First-principles data

r2SCAN ΔSCF on r2SCAN+rVV10 geometries run on α-cristobalite SiO₂(101) surface with 4.9 single silanol groups per nm², F atom (in C2F3O2; bonded to C; one of 3 alike) of the adsorbed product of the step OH* + CF3COOH → O2CCF3* + H2O, θ = 0.61 nm⁻² (remark: not checked against measurements; the product may have lower forms) finished: F 1s XPS chemical shift referenced to the F atom bonded to C in the free CF₃COOH molecule = -0.49 eV, initial-state contribution to the fluorine 1s chemical shift from fluorine bonded to carbon in CF₃COOH vapour = 0.13 eV, F 1s final-state shift (screening part only) vs. C-bonded F in CF₃COOH(g) = -0.62 eV